Simulation summary

An O atom (bonded to 1 In and 2 Zn; 3.53 Å from the defect) at an O vacancy (charge 0; the missing O was bonded to 1 Ga and 3 Zn; nearest metals Zn at 1.7 Å, Ga at 1.8 Å, Zn at 2.2 Å, Zn at 3.3 Å and Zn at 3.5 Å) in underdense amorphous InGaZnO4 of density 5.53 g/cm³ was studied in DFT-r2SCAN (remark: not checked against measurements; a learned potential made the glass; with the core hole its sign may differ), where its initial-state O 1s binding-energy shift (relative to its element's mean in the defect-free film) equals -0.52 eV and its initial-state O 1s binding-energy shift (relative to the same atom without the defect) equals 0.19 eV.